Simulation summary

According to DD-RSH-CAM, a Ta interstitial in AsGeSe (No. 52) (remark: this charge state isn't settled) has a shortest Ta–Se separation, defect charge +4 of 2.42 angstrom, a shortest Ta–Se separation, defect charge +3 of 2.49 angstrom, a shortest Ta–Se separation, defect charge +2 of 2.62 angstrom, a shortest Ta–Ge separation, defect charge +1 of 2.50 angstrom, a shortest Ta–Se separation, defect charge 0 of 2.48 angstrom and a shortest Ta–Se separation, defect charge -1 of 2.48 angstrom.
At the scalar-relativistic r²SCAN level, a free pair of neutral antimony and tellurium atoms (lowest electronic state found, positive if the Te end is positive) shows a dipole moment function μ(R) at R = 0.35 Å of 0.10 D, a dipole moment function μ(R) at R = 0.4 Å of 2.31 D, a dipole moment function μ(R) at R = 0.45 Å of 0.35 D, a dipole moment function μ(R) at R = 0.5 Å of 0.28 D, a dipole moment function μ(R) at R = 0.6 Å of -0.04 D and a dipole moment function μ(R) at R = 0.7 Å of 0.21 D.
At the RPBE//r²SCAN+rVV10 level, the reaction Cl(g) → Cl(surface) on bare Al(111) following chlorine adsorption, 1.2 × 10¹⁴ cm⁻² Cl added (0.83 nm² cell) (remark: r2SCAN+rVV10 missed its lab check) shows a cumulative average reaction energy up to this coverage, starting from zero of -3.17 eV.
At the r²SCAN+rVV10 level, polar orthorhombic (Pca21) ZrO2 with La on 12.5% of the cation sites and compensating vacancies on 3.12% of the O sites (stress-free, one quasi-random Zr28La4O62 cell) (remark: the polar phase is strongly distorted) shows a direction-averaged clamped-strain static permittivity of 29.6, a static relative permittivity ε$_{r}$ along the long axis a at constant strain of 23.9, an ε$_{22}$^S (static) of 30.5 and a low-frequency dielectric constant along [001], the polar axis, at constant strain of 34.4.
At the r2SCAN level, an H atom (neighbours Zn at 1.73 Å (which has 4 O), In at 1.87 Å (5 O); nearest O at 2.36 and 2.39 Å) at interstitial H (charge 0; as H on metal; nearest metals Zn at 1.7 Å, In at 1.9 Å, In at 2.8 Å, Zn at 2.9 Å and Zn at 3.0 Å) in amorphous In-Ga-Zn oxide (In:Ga:Zn = 3:1:2) (remark: a learned potential made the glass; the structure isn't a minimum in HSE06; this form is never the stable one in HSE06) shows a s contribution to the local spin moment in the PAW sphere of 0.093 electrons.
At the r²SCAN+rVV10 level, the reaction TiCl4 → TiCl3* + Cl* on disordered RuO$_{2}$ adlayer on Ru(0001) with surface OH coverage of 3.8 per nm² (model of native RuOx on Ru) (1.57 nm² cell) (remark: a structure isn't fully relaxed; its electronic state is in doubt; one patch of a glass that a learned potential made; the reference surface relaxed to a lower form) shows a q$_{Bader}$ of the reacting Ru atom at the transition state of 1.22 e, a q$_{Bader}$ of the reacting Ti atom at the transition state of 2.08 e and a q$_{Bader}$ of the reacting Cl atom at the transition state of -0.55 e.
According to HSE06 on r²SCAN geometries, an O atom (bonded to 4 In; 3.83 Å from the defect) at an O vacancy holding two H (charge +2; as one H on metal and a hydroxyl; the missing O was bonded to 4 In; nearest metals In at 2.1 Å, In at 2.5 Å, In at 2.8 Å, In at 2.9 Å and In at 3.5 Å) in amorphous In2O3 (remark: such values missed their lab check; a learned potential made the glass) has a ¹⁷O C_Q of -1.85 MHz.
According to r²SCAN+rVV10, a vacuum-separated Hf$_{0.5}$Zr$_{0.5}$O$_{2}$ (010) slab containing 6 cation planes and constructed from the antipolar orthorhombic structure (space group Pbca) (indexed on a 10.0 × 5.2 × 5.1 Å cell, Hf and Zr in alternate planes, with 5 H2O taken up on each face per 51 Å² cell) (remark: this method missed its lab check) has a surface energy per unit area (mean of both faces, relative to the crystal and free H2O at 0 K) of -0.28 J m⁻² and a ΔE per adsorbed H$_{2}$O with respect to the clean film (negative when adsorption is favored) of -1.499 eV.
According to HSE06 ΔSCF on r²SCAN+rVV10 geometries, a C atom (in a molecule with no bond to the surface; bonded to 3 H and C; 2.9 Å above the adsorbate-free surface's top heavy atom) of intact adsorbed (3-aminopropyl)triethoxysilane on amorphous SiO$_{2}$ with 4.1 OH groups/nm² (coverage 0.69 per nm²) (remark: not checked against measurements; one small patch, and a learned potential made the glass; the surface is metastable, as it has a lower form) has a core-level C 1s binding-energy shift (relative to C bonded to 3 H and C in gaseous APTES) of 0.71 eV.
At the r²SCAN + T-matrix and Boltzmann transport level, a Zn interstitial in zinc blende GeSi (ordered model, neutral, 1e20 defects/cm³, 300 K, relaxation-time approximation) (remark: this method missed its lab check; the real, disordered material conducts heat much less well) shows a vibrational frequency below which modes carry 50% of the phonon heat flux of 1.4 THz and a phonon mean-free-path threshold below which 50% of heat conduction occurs of 820 nm.
At the ωB97X-D3(BJ) level, gaseous Sb(CF3)3⁻ (doublet, anion of: tris(trifluoromethyl)antimony) shows a Hirshfeld charge q(Sb) of 0.05 e, a least positive Hirshfeld charge on one trifluoromethyl ligand of -0.38 e, a most positive Hirshfeld charge on one trifluoromethyl ligand of -0.28 e, a Sb Hirshfeld spin population of 0.64, a lowest Hirshfeld spin population on one trifluoromethyl ligand of 0.04 and a highest Hirshfeld spin population on one trifluoromethyl ligand of 0.16.
According to r²SCAN+rVV10//rev-vdW-DF2, Rh(PF3) adsorbed on Si-terminated MnP-type RhSi(011) (axes b < a < c) (remark: the same calculation in rev-vdW-DF2 missed its lab check) has an energy of formation from Rh(s), HF(g), PH$_{3}$(g) and H$_{2}$(g) of -2.84 eV.
At the rev-vdW-DF2 level, the reaction Ru(C2H5)Cp(CO)2* → Ru(cyclo[CCHCHCHCH])(C2H5)(CO)2* + H* on Ru(0001) precovered with 1.3 (Cp) per nm² (1.59 nm² cell) shows a breaking C-H bond distance at the TS of 1.44 angstrom, a ν$_{imag}$ of the transition state (magnitude, slab frozen) of 727 cm^-1, a Q$_{ads}$^TS (Bader, net) of -1.25 e and a ZPE difference between transition state and initial state of -0.16 eV.
At the binary-encounter-Bethe (BEB) theory on Hartree-Fock orbitals with an ωB97M-V threshold level, gaseous Mo(CO)4(NH3) (name: amminetetracarbonylmolybdenum) (remark: not checked against measurements; Hartree-Fock's electronic state may differ from DFT's) shows a σ$_{ion}$ (total, electron impact, 8 eV) of 0.259 Å², a σ$_{ion}$ (total, electron impact, 10 eV) of 1.43 Å², a σ$_{ion}$ (total, electron impact, 12 eV) of 2.53 Å², a σ$_{ion}$ (total, electron impact, 15 eV) of 3.86 Å², a σ$_{ion}$ (total, electron impact, 20 eV) of 6.87 Å² and a σ$_{ion}$ (total, electron impact, 30 eV) of 12.6 Å².
At the RPBE ΔSCF on r²SCAN+rVV10 geometries level, a C atom (in C9H15Pt; bonded to H, 2 C and Pt, and to Ir of the surface; one of 2 alike) of the adsorbed product of the step Pt(MeCp)Me3 → C9H15Pt* + H* (Pt(MeCp)Me3 dissociates at a C-H bond of the ring's methyl) on adsorbate-free Ir(111) (coverage 0.98 per nm²) (remark: not checked against measurements; the product may have lower forms) shows a core-level C 1s binding-energy shift (relative to C bonded to H, 2 C and Pt in gaseous Pt(MeCp)Me3, 1.43, 1.43 and 2.33 Å from its heavy neighbours, after adding the adsorbate-free surface's work function) of 0.11 eV.
At the optB88-vdW//rev-vdW-DF2 level, CH$_{3}$Cl adsorbed on the Mo(321) surface (remark: the same calculation in rev-vdW-DF2 missed its lab check on binding energies) shows a free energy of adsorption with harmonic vibrational contributions at 200 °C and 10 Pa of 0.21 eV, a free energy of adsorption with harmonic vibrational contributions at 300 °C and 10 Pa of 0.43 eV and a free energy of adsorption with harmonic vibrational contributions at 400 °C and 10 Pa of 0.64 eV.